DFT results

Formula & Space group & Functional & Calculated Kane energy at the minimum direct band gap [eV] \\
\hline
Hf8O15 & P1 & r²SCAN & 0.04 \\